Task: estimate the PBE0-D3(BJ)/SMD//B3LYP-D4 result for Si(OH)3-OH(aq) hydrolysis via Si–O scission (etchant at 1 mol/L, no additional explicit waters, associative path) (remark: this method missed its lab check).
Answer: Gibbs energy of the reactant complex relative to the separated reactants (25 °C) 3.7 kJ/mol, Gibbs energy of the first transition state relative to the separated reactants (Si-O forms, 25 °C) 108.5 kJ/mol, Gibbs energy of the intermediate relative to the separated reactants (adduct, 25 °C) 103.9 kJ/mol, Gibbs energy of the second transition state relative to the separated reactants (Si-O breaks and H transfer, 25 °C) 135.9 kJ/mol and Gibbs energy of the product complex relative to the separated reactants (25 °C) 5.0 kJ/mol

Q: What does r2SCAN+rVV10 give for a Cl atom (in ClOS; bonded to S, and to Zr of the surface) of reacted SOCl2 (split into ClOS (on O and Zr) and Cl (on Zr)) on bare m-ZrO2(-111) surface (θ = 0.75 nm⁻²) (remark: other products may be lower)?
A: The bond length Cl-S is 2.38 Å, the bond length Cl-Zr (to the surface) is 2.76 Å and the height above the adsorbate-free surface's top heavy atom is 1.8 Å.

Q: What does harmonic transition-state theory on optB88-vdW//rev-vdW-DF2 give for the reaction Ni(CH2CHCH2)2* → Ni(CH2CHCH2)(CH2CHCH)* + H* on Ni-terminated δ-Ni2Si(100) (axes b < a < c) precovered with 2.9 CH2CHCH2 per nm² (simulation cell of 1.05 nm² in the surface plane) (remark: the same calculation in rev-vdW-DF2 missed its lab check on clean surfaces' barriers; the layer rearranges into a higher form than its reference, and a lower one may exist; may be too fast, as any rise to the separated fragments isn't counted)?
A: The log10 of the forward rate constant in s⁻¹ (200 °C) is 2.7, the log10 of the forward rate constant in s⁻¹ (300 °C) is 4.3, the log10 of the forward rate constant in s⁻¹ (400 °C) is 5.4 and the log10 of the reaction probability per collision from the gas (300 °C, if the layer doesn't block it) is -5.9.

Task: estimate the r2SCAN-D4/SMD//B3LYP-D4 result for the wet-etch step in which aqueous HF cleaves the Si-Si bond of the Si(OH)3-Si(GeH3)3 cluster representing SiGe (3 additional explicit water molecules, 1 M etchant, associative mechanism) (remark: this method missed its lab check).
Answer: Gibbs energy of the reactant complex relative to the separated reactants (25 °C) 9.2 kJ/mol, Gibbs energy of the first transition state relative to the separated reactants (Si-F forms and H transfer, 25 °C) 48.5 kJ/mol, Gibbs energy of the first intermediate relative to the separated reactants (adduct, 25 °C) 29.3 kJ/mol, Gibbs energy of the second transition state relative to the separated reactants (Si-Si breaks, 25 °C) 54.3 kJ/mol, Gibbs energy of the second intermediate relative to the separated reactants (with the bond broken and a new group on the center, 25 °C) 28.2 kJ/mol and Gibbs energy of the third transition state relative to the separated reactants (3 H transfers, 25 °C) 28.0 kJ/mol

Q: What does DD-PBE0 on HSE06 geometries give for a C-for-O substitution complexed with a Zr-for-Hf substitution in hafnium oxide (space group Pca21) (charge +1, spin 1/2, on the O site with 4 Hf at a mean 2.18 Å, about C1 symmetry, nucleus: Zr with 7 O at 1.97 to 2.80 Å and 1 C at 2.25 Å, part of the defect, 2.25 Å from the atom with the most spin) (remark: the electron may be partly the host's own; the isotropic part lacks core polarization)?
A: The axial ⁹¹Zr hyperfine coupling b (A∥ = a + 2b) is -0.48 MHz.

Task: estimate the r2SCAN-D4/SMD//B3LYP-D4 result for the Si–N bond-breaking reaction between H2F3⁻ and a cluster mimicking silicon nitride (Si(NHSiH3)(NH2)2-NHSiH3) under aqueous conditions (3 additional explicit water molecules, 1 M etchant, associative mechanism) (remark: this method missed its lab check; probably overstates the barrier, as another protonated group would leave first; ωB97M-V's Si-N barriers are far below those from measured etch rates).
Answer: Gibbs energy barrier at 25 °C (largest rise from the reactants or any minimum reached first) 44.2 kJ/mol and log10 of the Eyring rate per bond in s⁻¹ (25 °C, 1 mol/L of etchant) 5.0

Task: estimate the harmonic transition-state theory on r2SCAN+rVV10//rev-vdW-DF2 result for SiCl4* dissociation to SiCl3* + Cl* over Si-precovered, Si-terminated tetragonal WSi2(112) (14.5 adatoms/nm²) (simulation cell of 1.24 nm² in the surface plane) (remark: the same calculation in rev-vdW-DF2 missed its lab check on clean surfaces' barriers; the search may have missed a lower arrangement of the layer; the saddle is mainly another motion than the bond's breaking).
Answer: log10 of the reaction probability per collision from the gas (300 °C) -4.4

Task: estimate the r2SCAN ΔSCF result for an O atom (neighbours Ga at 1.83 Å (which has 3 O), Ga at 1.98 Å (5 O), Ga at 2.07 Å (5 O); 2.87 Å from the defect) at an O vacancy (charge 0; the missing O was bonded to 2 Ga and 1 Zn; nearest metals Ga at 1.5 Å, Ga at 1.6 Å, Zn at 1.6 Å, Zn at 3.7 Å and Ga at 3.8 Å) in amorphous gallium-zinc oxide (2:1 Ga:Zn) (remark: not checked against measurements; a learned potential made the glass).
Answer: core-level O 1s binding-energy shift (relative to its element's mean in the defect-free film) -0.73 eV

Q: What does HSE06 give for N on C's site next to Si on C's site in 4H-SiC (space group P63mc) (4H polytype, charge 0, spin 1/2, on the hexagonal site of C and the quasi-cubic site of C, about Cs symmetry, nucleus: Si with 4 C at 1.88 Å, 4.92 Å from the atom with the most spin) (remark: this charge is never the stable one)?
A: The net spin on the atom (in its Voronoi cell) is 0.005 electrons, the net s spin on the atom (in its PAW sphere) is 0.004 electrons and the net d spin on the atom (in its PAW sphere) is 0.001 electrons.

Task: estimate the RPBE result for migration of Mg along a Σ3 [1-10](112) symmetric tilt grain boundary in fcc-Al (remark: the same calculation in r2SCAN missed its lab check; may depend on the cell's width).
Answer: migration barrier of the Mg interstitial or interstitialcy (along [1-10]) 0.68 eV

Q: What does PBEsol on HSE06 geometries give for a C-for-Al substitution complexed with a Ga-for-Al substitution in sapphire (alumina) (charge +3, spin 1, about C1 symmetry, nucleus: Al with 6 O at 1.83 to 2.00 Å, 3.26 Å from the atom with the most spin) (remark: the isotropic part lacks core polarization)?
A: The isotropic ²⁷Al hyperfine coupling a is -11.0 MHz and the axial ²⁷Al hyperfine coupling b (A∥ = a + 2b) is 0.43 MHz.

Q: What does HISS + transition-state theory with r2SCAN prefactors give for H_i defect in amorphous In-Ga-Zn oxide, cation ratio In:Ga:Zn = 5:1:6 (162-atom model no. 6) (remark: a learned potential made the glass; the activation energy is too high, to judge by measurements)?
A: The log10 of the defect's diffusivity in cm²/s (charge +1, at 100 °C) is -14.2, the log10 of the defect's diffusivity in cm²/s (charge +1, at 200 °C) is -11.6, the log10 of the defect's diffusivity in cm²/s (charge +1, at 300 °C) is -10.0 and the log10 of the defect's diffusivity in cm²/s (charge +1, at 400 °C) is -8.8.

Task: estimate the HISS result for H interstitial in amorphous Sn-Zn-O (Sn:Zn = 1:1) (155-atom model no. 6, E_F = E_CBM, chemical potential from ½H2) (remark: a learned potential made the glass; the activation energy is too high, to judge by measurements on In-Ga-Zn oxides).
Answer: lowest formation energy plus long-range migration barrier (charge +1) 0.41 eV

Task: estimate the HISS result for H interstitial in amorphous In-Si-O (In:Si = 5:1) (155-atom model no. 6) (remark: a learned potential made the glass; not checked against measurements).
Answer: transition level below conduction band (+1/-1, between each charge's most stable site, counting only the hydride at -1) -0.76 eV and transition level below conduction band (+1/-1, between each charge's most stable site) -0.26 eV

Q: What does HSE06 on r2SCAN geometries give for a Ga atom (bonded to 4 O at 1.85 to 1.92 Å) in amorphous indium-gallium oxide (2:1 In:Ga) (sample 5, generated by quenching, no defect introduced) (remark: such values missed their lab check; a learned potential made the glass)?
A: The quadrupole coupling C_Q of ⁷¹Ga is 19.3 MHz.

Q: What does HSE06 on r2SCAN geometries give for an In atom (bonded to 4 O; to 5 O without the defect; 2.71 Å from the defect) at an O vacancy (charge +2; the missing O was bonded to 2 In and 2 Ga; nearest metals Ga at 2.1 Å, In at 2.3 Å, Ga at 2.4 Å, In at 2.7 Å and Ga at 3.3 Å) in a-In–Ga–Zn–O with cation ratio In:Ga:Zn = 2:3:1 (remark: such values missed their lab check, which had only other elements; a learned potential made the glass)?
A: The quadrupole coupling C_Q of ¹¹⁵In is 242 MHz.

Task: estimate the HSE06 result for a Zn-for-Ga substitution complexed with the Li interstitial in beta-gallium oxide (charge +1, spin 1/2, on the Ga site with 4 O at a mean 1.84 Å, about C1 symmetry, nucleus: Ga with 4 O at 1.82 to 1.88 Å, 3.12 Å from the atom with the most spin).
Answer: quadrupole coupling eQVzz/h of ⁶⁹Ga 22.6 MHz, field-gradient asymmetry η 0.82, net spin on the atom (in its Voronoi cell) -0.004 electrons, net s spin on the atom (in its PAW sphere) -0.002 electrons, net p spin on the atom (in its PAW sphere) -0.004 electrons and net d spin on the atom (in its PAW sphere) 0.001 electrons

Q: What does TASK on r2SCAN geometries give for Sn-doped InSb (F-43m, 9.0×10²⁰ cm⁻³, 6.25% of In sites substituted) (non-SOC calculation, ordered array of charge-neutral dopants, undoped r2SCAN+rVV10 cell parameters) (remark: not checked against measurements)?
A: The dopant scattering potential for electrons (rms matrix element times cell volume, between states 0.96 Å⁻¹ apart and 0.72 eV from the band edge) is 110 eV Å³.

Task: estimate the r2SCAN result for a Be-for-B substitution in hexagonal boron nitride (spin state with total moment 1 μB for defect charge 0 and 0 μB for defect charge -1) (remark: such energies were too low in their lab check).
Answer: vertical emission energy if radiative (electron capture at charge 0) 4.17 eV, vertical photoionization energy (electron release from charge -1) 4.50 eV, vertical emission energy if radiative (hole capture at charge -1) 0.29 eV and vertical photoionization energy (hole release from charge 0) 0.62 eV

Task: estimate the HSE06 on r2SCAN geometries result for Sb-doped MgZnO2 (Pmc2₁), 6.25% Sb_Mg, 1.3×10²¹ cm⁻³ (ordered alloy, periodic neutral dopants, undoped r2SCAN lattice, site symmetry m, no SOC) (remark: not checked against measurements; another form is close in energy, and other methods may prefer it; the mass is rough, as the band is strongly mixed).
Answer: band velocity relative to the undoped band's (corrected for the array's band folding, at the Fermi surface) 0.75

Q: What does DLPNO-CCSD(T)/CBS//B3LYP-D4 plus ωB97M-V/SMD solvation give for water-driven breaking of the B-O bond in [BF3-OSiH3]⁻ in aqueous solution, with the anion as a cluster model of borosilicate glass (direct pathway with no adduct intermediate, in pure water, 3 extra water molecules treated explicitly) (remark: this method missed its lab check)?
A: The Gibbs energy barrier at 25 °C (largest rise from the reactants or any minimum reached first) is 159.4 kJ/mol and the log10 of the Eyring rate per bond in s⁻¹ (25 °C, in pure water) is -15.1.

Q: What does r2SCAN with HSE06 band edges give for the Pt interstitial in cubic dysprosium oxide (atoms exchanged with reservoirs of the pure elements) (remark: a lower state may be missing; the guest's 4f shell is frozen; not checked against measurements)?
A: The formation energy with Fermi level in mid gap is 3.78 eV and the most stable charge with Fermi level in mid gap is 0.00 e.

Task: estimate the PBEsol result for scandium-doped Hf0.5Zr0.5O2, antipolar orthorhombic phase (Pbca), 12.5% of cation sites doped, 3.12% of oxygen sites vacant as compensation (in-plane cell vectors of the polar phase's (001) plane scaled by -2% biaxial strain, own orientation of lowest energy, one special quasi-random Hf14Zr14Sc4O62 cell) (remark: not checked against measurements; the polar phase is strongly distorted).
Answer: energy relative to the polar Pca21 film -33.4 meV per formula unit

Task: estimate the r2SCAN+rVV10//rev-vdW-DF2 result for CCH2CHCCCHCHC(a) → CCH2CHCC(a) + CHCHC(a) on the iridium (100) surface (remark: not checked against measurements).
Answer: reaction energy (each species adsorbed separately) 0.31 eV